Computed values

compound & system & theory & remark & reactive adsorption energy from the gas (negative if exothermic) [eV] \\
\hline
BuPO3H2 adsorbed on Si(100)-(2×1), with one Cl on each dimer atom & coverage 0.42 per nm², reacted: 1 of its O on 1 Si, Cl came loose from the slab, and in the surface 1 Si-Cl bond opened & ωB97M-V//r²SCAN+rVV10 & not checked against measurements; other products may be lower & -1.09 \\
hexafluorobutadiene adsorbed on α-cristobalite SiO2(101) with 2.4 OSiMe3 and 2.4 OH per nm² & coverage 0.61 per nm², reacted: C5H3F6 (with CH3 from the surface, on Si) & ωB97M-V//r²SCAN+rVV10 & not checked against measurements; one of several forms of this termination; other products may be lower & -1.62 \\
acetic acid adsorbed on Si0.5Ge0.5(100)-(2×1), with one H on each dimer atom & coverage 0.82 per nm², reacted: C2H5O2 (with H from the surface, on Si) & rev-vdW-DF2//r²SCAN+rVV10 & not checked against measurements; one random arrangement of the alloy; other products may be lower & -1.00 \\
WF$_{6}$ on aminated m-HfO$_{2}$(001) with 3.8 nm⁻² of bridging NH$_{2}$ and 3.8 nm⁻² of bridging OH & coverage 0.95 per nm², reacted: split into WNH2F5 (with NH2 from the surface, on Hf and O) and F (on Hf), 1 W-F bond opened & ωB97M-V//r²SCAN+rVV10 & not checked against measurements; the surface is metastable, as it has a lower form; other products may be lower & -2.12 \\
InMe3 adsorbed on hydroxylated wurtzite ZnO(0001), with 5.6 bridging OH per nm² & coverage 0.92 per nm², reacted: split into InC2H6 (on O) and CH3 (on Zn), 1 In-C bond opened & RPBE-D3//r²SCAN+rVV10 & not checked against measurements; the slab has an unscreened polarization field; other products may be lower & -2.34 \\
Ta(NtBu)(NEt2)3 adsorbed on Ru(0001), with a full layer of H in fcc hollows & coverage 0.63 per nm², reacted: TaC16H40N4 (with H from the surface, unbound) & vdW-DF2 & not checked against measurements; other products may be lower & -1.43 \\
Hacac (enol) on bare MgO(100) & coverage 0.71 per nm², reacted: split into C5H7O2 (on Mg) and H (on O), 1 O-H bond opened & RPBE-D3//r²SCAN+rVV10 & other products may be lower & -1.30 \\
HfBr$_{4}$ on an initially clean (110) surface of RuO$_{2}$ & coverage 0.85 per nm², reacted: split into HfBr3 (on O and Ru) and Br (on Ru), 1 Br-Hf bond opened & rev-vdW-DF2 & the same calculation in r2SCAN+rVV10 missed its lab check; other products may be lower & -4.38 \\
GaMe3 adsorbed on amorphous Al2O3 with 7.2 F per nm² & coverage 0.90 per nm², reacted: split into GaC2H6 (on F) and CH3 (on Al), 1 Ga-C bond opened & RPBE-D3//r²SCAN+rVV10 & not checked against measurements; one small patch, and a learned potential made the glass; the surface is metastable, as it has a lower form; other products may be lower & -1.01 \\
NH$_{3}$ on a GaAs(110) slab terminated by one OH per top Ga atom and one H per top As atom & coverage 0.74 per nm², reacted: NH4 (with H from the surface, unbound) & r²SCAN+rVV10 & not checked against measurements; the surface is metastable, as it has a lower form; other products may be lower & -1.32 \\
adsorption system of NH$_{3}$ on hydroxylated TiO$_{2}$(001) (anatase), 4.7 terminal OH nm^-2 & coverage 0.78 per nm², reacted: NH4 (with H from the surface, unbound) & HSE06-D3//r²SCAN+rVV10 & not checked against measurements; the real surface's reconstruction is left out; other products may be lower & -0.91 \\
Si$_{2}$H$_{6}$ on O-terminated TiN(111), with a full O layer occupying the next N layer's sites & coverage 1.08 per nm², reacted: split into 2 × SiH3 (on O), 1 Si-Si bond opened & rev-vdW-DF2 & not checked against measurements; an idealized termination; other products may be lower & -1.69 \\
B$_{2}$H$_{6}$ on Ir(111) precovered with 0.25 ML O in fcc sites, (2×2) cell & coverage 0.98 per nm², reacted: split into B2H4 (on Ir and O) and 2 × H (on Ir), 2 B-H bonds opened & vdW-DF2 & not checked against measurements; other products may be lower & -1.03 \\